First-principles data

Within optB88-vdW, P_C (site 1 of 2) in C (carbon) [R-3m] (substitution level 1/64) (remark: doubtful: it includes the strain energy of another functional's geometry) is found to have a substitution energy of 3.5 eV. Within r2SCAN meta-GGA, Zn_Cd in HgCd2MgTe4 [Amm2] (substitution level 1/8) is found to have a substitution energy of 0.1 eV. Cu_Co in CsCl-type cobalt monosilicide (substitution level 1/16) was studied in DFT-LDA (remark: doubtful), where its substitution energy equals 1.7 eV. Bi substituting for Cd in CdHg2Zn2S5 [R3m] (1 in 4) was studied in r2SCAN meta-GGA (remark: doubtful), where its substitution energy equals 2.6 eV. Within PET-OMat-S (machine-learned potential), Sn substituting for Mg in Mg2C [Fm-3m] (1 in 32) is found to have a substitution energy of 2.4 eV. Sc_Ag in Ag2O3 (disilver trioxide) [Fdd2] (substitution level 1/12) was studied in optB88-vdW (remark: doubtful: it includes the strain energy of another functional's geometry), where its substitution energy equals -8.9 eV. Within r2SCAN meta-GGA, Nb_Re (site 1 of 2) in ReMoS2Te2 [P3m1] (substitution level 1/6) (remark: doubtful: it includes the strain energy of another functional's geometry) is found to have a substitution energy of -3.7 eV. Within GGA-PBEsol, Al_Mg in Zn2Hg2MgTe5 [I-4m2] (substitution level 1/5) (remark: doubtful) is found to have a substitution energy of 1.4 eV. Within GGA-PBEsol, Ge substituting for Si in Ba3Ga2Si2 [C2/m] (1 in 10) (remark: doubtful: it relaxed to a cell whose proportions differ from the given one's by over 8%) is found to have a substitution energy of -0.4 eV. Within GGA-PBEsol, Zn_Pt in PtRh7 [Fm-3m] (substitution level 1/4) is found to have a substitution energy of -0.2 eV. Within DFT-LDA, Cl substituting for B (6-fold site) in Ru2B3 [P63/mmc] (1 in 24) (remark: doubtful: it includes the strain energy of another functional's geometry) is found to have a substitution energy of 5.2 eV. Mo substituting for Pd (site 1 of 4) in Pd20Te7 [R-3] (1 in 20) was studied in TM (remark: doubtful: it includes the strain energy of another functional's geometry), where its substitution energy equals 1.6 eV. Within r2SCAN+SOC, Ti substituting for Ta (site 2 of 2) in ZrTa4C5 [I4/mmm] (1 in 20) (remark: doubtful: it includes the strain energy of another functional's geometry) is found to have a substitution energy of -1.0 eV. Within r2SCAN meta-GGA, H_O (3-fold site) in benitoite-type BaSi4O9 (substitution level 1/18) (remark: doubtful) is found to have a substitution energy of 7.3 eV. Within SOGGA, Cd_Ga in a sheet of BiSb2GaSe6 (substitution level 1/4) (remark: doubtful: it includes the strain energy of another functional's geometry) is found to have a substitution energy of 0.1 eV. Si_Ge (site 2 of 3) in Sn2Ge3 [C2/m] (substitution level 1/18) was studied in PET-OMat-S (machine-learned potential), where its substitution energy equals 0.2 eV. Within BEEF-vdW, P substituting for O in spinel GeCu2O4 [I41/amd] (1 in 16) (remark: doubtful: it includes the strain energy of another functional's geometry) is found to have a substitution energy of 3.2 eV. Within HSE06 hybrid DFT, Ta_Cd in CdCu2SiS4 [Pmn2_1] (substitution level 1/4) is found to have a substitution energy of 2.7 eV. Within GGA-PBEsol, Pt_Ru in Ga3Ru2Mg3 [P-62m] (substitution level 1/6) is found to have a substitution energy of -0.9 eV. Within rVV10, Hf_Sn (6-fold site) in Sn3O4 (tritin tetraoxide) [P2_1/c] (substitution level 1/12) is found to have a substitution energy of -5.4 eV. Co_Fe in Ni5FeP [P4/mmm] (substitution level 1/4) was studied in r2SCAN+rVV10 (remark: doubtful: it includes the strain energy of another functional's geometry), where its substitution energy equals 0.5 eV. Within r2SCAN meta-GGA, Cr_Pt in CuAu-I-type MnPt (substitution level 1/16) (remark: doubtful: it includes the strain energy of another functional's geometry) is found to have a substitution energy of 1.7 eV. Within HSE06 hybrid DFT, Ag_Cu in SnCuBa [P-6m2] (substitution level 1/8) is found to have a substitution energy of -0.2 eV. P_O (site 1 of 4) in SnHf3O8 [P2] (substitution level 1/16) was studied in SCAN+rVV10 (remark: doubtful: it includes the strain energy of another functional's geometry), where its substitution energy equals 9.1 eV. In substituting for Au in Zr2AuAg [I4/mmm] (1 in 8) was studied in r2SCAN meta-GGA, where its substitution energy equals 0.3 eV. Within GGA-PBEsol, Sb_Ir in B2 AlIr [Pm-3m] (substitution level 1/16) is found to have a substitution energy of 4.8 eV. Si_Ge (next to 3 Ir) in RhIrMg4Ge2 [P-6m2] (substitution level 1/8) was studied in HSE06 hybrid DFT, where its substitution energy equals -0.4 eV. Within GGA-PBEsol, In_Ga (site 2 of 2) in Ga3AuTi4 [P4/mmm] (substitution level 1/12) is found to have a substitution energy of 0.9 eV. Within DFT-LDA, Ru substituting for Ag in alpha′-Ag3In [Pm-3m] (1 in 24) (remark: doubtful: it includes the strain energy of another functional's geometry) is found to have a substitution energy of 1.1 eV. Within r2SCAN meta-GGA, Ag_Si in Nb3Si2 [P4/mbm] (substitution level 1/12) is found to have a substitution energy of 2.3 eV. Within GGA-PBEsol, Ge_Ga in GaRbFr2F6 [Fm-3m] (substitution level 1/4) (remark: doubtful: the cell isn't fully relaxed) is found to have a substitution energy of 2.6 eV. Mo_Nb (site 5 of 5) in Nb2AsP [C2] (substitution level 1/16) was studied in MACE-MPA-0 (machine-learned potential), where its substitution energy equals 1.0 eV.